DFT results

## EuMn2O5 (space group Pbam), (201) facet
r²SCAN results
surface formation energy: 1.1 J/m^2

## Ti4CuO2 (space group Cmcm), (001) surface
r²SCAN results
surface formation energy: 1.8 J/m^2